First-principles data

the ordered Mg0.2Cd0.8S0.6Se0.4(11-20) surface (space group R3m, rhombohedral) (4.2 Å film) was studied in r2SCAN, where its VBM depth below vacuum equals 6.21 eV.
Within r2SCAN, hafnium incorporated on the yttrium sublattice (HfY) in La5Y3Sb8 (space group R-3m, rhombohedral) (1 in 6) is found to have an energy of substitution of 1.85 eV.
Within MACE-MPA-0 (machine-learned potential), VCr8 (space group I4/mmm, tetragonal) is found to have a ΔEf of -0.02 eV per atom.
A neutral sulfur-site vacancy (VS) (site 2 of 3) in Li5AlS4 (space group P21/m, monoclinic) (40-atom cell) was studied in DD-RSH-CAM, where its theoretical largest spacing between adjacent energy levels near the Fermi level equals 3.943 eV and its theoretical energy gap between occupied and unoccupied states equals 3.943 eV.
A neutral Te vacancy (next to 2 Ti and 1 Zr) in ZrTiTe4 (space group P2/m) (24-atom cell) was studied in r²SCAN+D3(BJ), where its average outward relaxation of the first-neighbor shell around the defect equals 0.360 Å and its largest host-atom relaxation distance equals 0.383 Å.
Within rev-vdW-DF2, a sheet of IrNiSe4 (space group C2/m) (2 layers) is found to have a WF of 5.46 eV.
Within MS-PBEl, the PtAg(10-11) surface (space group R-3m, rhombohedral) (4.8 Å film) is found to have a density of states within about 0.2 eV of the Fermi energy of 0.950 states/eV per atom.
Within AM05, a neutral gallium-site vacancy (VGa) (site 4 of 4) in Ga4Al3AsSb6 (space group P1, triclinic) (42-atom cell, from the pure elements) (remark: doubtful: it includes the strain energy of another functional's geometry) is found to have an E_f of 2.21 eV.